Formula	Space group	Method	Remark	Bulk modulus B_0 [GPa]
SnMgK2S4	#121	GAM	-	24
Ag4GeSb3Te8	#166	HSE06	-	54
Cd4HgSe2Te3	R3m	PET-OMat-S (machine-learned potential)	-	37
Ni2Pd3	#15	MEAM (force field)	-	189
BiMgCs	#129	PET-MAD-S 1.6 (machine-learned potential)	-	18
TiBi2SrO6	#146	SevenNet-l3i5 (machine-learned potential)	-	72
RuIr3Si2	Pmc21	PBEsol	-	303
Rh2YCa	#123	PBEsol	-	92
Ti4C3O	#221	PBEsol	-	267
Zn4Pd5Pt4	#87	PET-OMat-S (machine-learned potential)	-	166
AlIn2GaP3Sb	Pm	PBEsol	-	66
Al2AuTi	#123	HSE06	-	136
Ag4SrBa3As2Sb2	#8	MACE-MPA-0 (machine-learned potential)	-	39
MoWNbTa	#99	MACE-MPA-0 (machine-learned potential)	-	276
Rh3Si	#140	MACE-MPA-0 (machine-learned potential)	-	231
AuKBr3	#12	PET-OMat-S+D3(BJ) (machine-learned potential)	-	16
ZrHfSe4I4	#1	PET-OMat-S+D3(BJ) (machine-learned potential)	-	21
Ga2TlCs3O6	#12	HSE06	-	101
CoRhLa6	#148	PBEsol	-	36
RuTa2Si2	#12	PBEsol	-	235
PdLaAs	#63	SevenNet-0 (machine-learned potential)	-	88
NbTa2P3	#155	PBEsol	-	210
Sn2GaPd9	#123	PBEsol	-	182
Rh5Cr3	#38	PBEsol	doubtful	265